r2SCAN molecular dynamics predicts that one impact of a neutral 25 eV Ar atom on low-quartz SiO$_2$(0001) with 2.8 HCl per nm² in addition to 9.7 geminal silanols per nm² (incident along the normal, on a line that passes 1.88 Å from Cl 2.1 Å above the top and 0.48 Å from H 0.6 Å above the top, slab at 0 K) (remark: not checked against measurements; one trajectory, not a mean) has an exit angle of the HCl (loose before the impact) ejected from the front (from the normal, the lower of its 2 distinct values) of 52 degrees, an exit angle of the HCl (loose before the impact) ejected from the front (from the normal, the higher of its 2 distinct values) of 60 degrees, an angle of reflection θ$_r$ of Ar relative to the normal of 33 deg and a deflection angle of the reflected Ar from its incoming direction of 147 deg.